Computed values

Calculations on the 193Ir nuclear gamma resonance (NGR) spectrum of Ir1 Si1 Y1 in P2_1/c with DFT-r2SCAN yield an isomer shift against Ir metal (Ir) of 0.61 mm/s.
With r2SCAN with spin–orbit coupling, we obtain for MnPO4 in P-1 a magnetic anisotropy constant of 1.21 MJ/m³ and a magnetic anisotropy energy of 0.56 meV per magnetic atom.
With DFT-r2SCAN, we obtain for Ir1 Ni2 Pd1 Si2 in P4mm an interband ε2 (3 eV) of 15 and an interband ε2 (5 eV) of 10.
Calculations on stannic selenite in P2_1/c with DFT-HSE06 yield a theoretical band gap of 5.0 eV.